Simulation summary

- TaF5 adsorbed on the (110) facet of Al3Ta with Al as the terminating layer: r2SCAN+rVV10//rev-vdW-DF2 (remark: the same calculation in rev-vdW-DF2 missed its lab check) chemisorption or physisorption energy (negative if bound) -2.57 eV, E_form (ref. Ta(s), HF(g), H2(g)) -8.19 eV
- Ge-doped polar orthorhombic (Pca2_1) ZrO2 with Ge on 6.25% of the cation sites and uncompensated vacancies on 3.12% of the O sites, stress-free, one quasi-random Zr30Ge2O62 cell: r²SCAN (remark: not checked against measurements) bulk modulus (Voigt–Reuss–Hill average) 171 GPa, Hill shear modulus, G_H 91 GPa